Computed values

- Zn8Ga16Ge7N32Po (I-42m): r2SCANh ΔH_f -0.42 eV/atom
- perovskite SrVO₃(100): RPBE (remark: on the VO2 side of (100), nearest to O) E_ads(dissociated N₂, adjacent fragments, RPBE) 5.34 eV
- CaGeSe₂ (R3̄m): r2SCAN+rVV10, without spin-orbit coupling, at 300 K electron DOS mass 0.35 m0, DOS effective mass m_d* for holes 0.46 m0
- cobalt pyrovanadate(101̄) (P2₁/c): r2SCAN+U E_ads(H) on an anion -0.45 eV
- MgBeSi₂P₄ (I4̄): HSE06 calculated VBM–CBM gap 1.96 eV
- Lu₄AsS₃ (I4/mmm): r2SCAN+rVV10 bulk modulus B_0 106 GPa
- Y₈CN₃ (R3̄m): r2SCAN ΔH_f -1.03 eV/atom
- ZrPt₅Si (P4/mmm): r2SCAN ρ_calc 16.32 g/cm3, energy relative to competing phases -24 meV/atom, cohesive energy (E_coh) 6.55 eV/atom, DOS(E_F) 0.18 per eV per atom
- Pd2Ag (I4/mmm), (103) surface: r2SCAN surface formation energy 1.33 J/m²
- Sr₂Pd₂In (C2/c): r2SCAN magnetic moment per atom 0.00 μ_B/atom
- MgNi₂Sb (Fm3̄m): LDA ρ_calc 8.00 g/cm3, energy relative to competing phases 74 meV/atom, DOS(E_F) 0.39 per eV per atom
- PrPt5 (P6/mmm): r2SCAN modulus of elasticity in shear 80 GPa, modulus of elasticity 212 GPa
- Ta₈Nb₈C₆F (P3m1), spin-unpolarized: r2SCAN ΔH_f -0.49 eV/atom
- Ba₃PdCd₃ (C2/m): r2SCAN modulus of elasticity in shear 9 GPa, modulus of elasticity 25 GPa
- tetragonal scheelite bismuth vanadate, neutral O vacancy (Vac_{O}), O-rich growth conditions: HSE06 E_form 2.71 eV
- TiV₂O₆(201) (Cm): r2SCAN+U+rVV10 surface formation energy 0.88 J/m²
- Mn6Fe7 (R-3m), (0001) surface: RPBE DFT-RPBE adsorption energy E_ads of H -0.551 eV
- ordered Ga₀.₅Al₀.₅Sb₀.₀₆₂₅As₀.₅P₀.₄₃₇₅ (P1): r2SCANh calculated VBM–CBM gap 2.11 eV
- SrRh₂O₄(021) (Pmmn): r2SCAN (remark: may be polar) surface formation energy 1.54 J/m²
- MgIn₂GeN₄ (I4̄2m), Ag at an interstitial site (Agᵢ): r2SCAN (remark: with one Mg atom pushed out of its site, may include the filling of a band) E_bind (single Ag interstitial) -4.20 eV
- double perovskite calcium orthotellurate: r2SCAN ΔH_f -2.62 eV/atom
- ordered Mg₀.₅Cd₀.₂₅Zn₀.₂₅S (Pmn2₁): r2SCAN+rVV10 magnetic moment per atom 0.00 μ_B/atom
- ordered ZnSe₀.₇₅S₀.₂₅ (I4̄2m): r2SCAN+rVV10 ρ_calc 5.09 g/cm3, energy relative to competing phases 5 meV/atom, cohesive energy (E_coh) 3.09 eV/atom
- Cs₂Ag₂ZrTe₄(010) (C222): the study of adsorption in HSE06+D4 (starting from r2SCAN's structures) energy of adsorption of CO from the D4-corrected HSE06 hybrid functional -0.35 eV
- Sc2W3Si4 (Pnma): r2SCAN square root of the Fermi-surface average of v_F² 1.71 10⁵ m/s, plasma frequency along the a axis 1.15 eV, plasma frequency ω_p along b 1.43 eV, intraband plasma frequency for c-axis polarisation 1.03 eV
- ordered LiTa₀.₂₅Nb₀.₇₅O₃ (R3), N substituting for O (N_{O}): the study of a defect (r2SCAN, along one configuration coordinate) full width at half-maximum (FWHM) of the defect-related PL band at room temperature 0.72 eV, HR factor of the defect 19.4
- Hf3Si2 (P4/mbm): PBEsol volume per atom 17.6 Å3/atom
- Hf₂TiN₃ (I4/mmm), anion: N: r2SCAN hydrolysis energy (forming NH₃) -1.79 eV per H₂O
- CuRuO₄ (Pnc2), double counting: following, kelvin: 600: r2SCAN+DMFT at 600 K magnetic-ion contribution to the states at the poorer edge of the DMFT gap (0 if there is no gap or a wide band sets it) 0.00 %
- Nb₅C₂ (C2/c), dilute P impurity: r2SCAN ΔH_sol(P on C site) -1.35 eV, heat of solution of phosphorus on the carbon sublattice at the solubility limit 1.56 eV, P_C defect relaxation volume ΔV_rel 10.7 Å^3
- ordered Mg₀.₁₂₅Zn₀.₈₇₅Se (F4̄3m), Ti substituting for Mg (Ti_{Mg}): the study of a defect in HSE06 (with r2SCAN's lattice and size correction) E_C − E_D (HSE06) 1.00 eV, HSE06 energy separation between the deepest defect level and the nearest band edge 1.00 eV
- Sr24Hf5TiO36 (P-3): r2SCAN ΔH_f -3.21 eV/atom